DFT results

| Crystal | Space group | Theory | Relative permittivity εr (electronic contribution, averaged over directions) | Orientationally averaged refractive index in the long-wavelength limit |
|---|---|---|---|---|
| Nb2O6Sr | C2/m | DFT (r2SCAN) | 3.850 | 1.962 |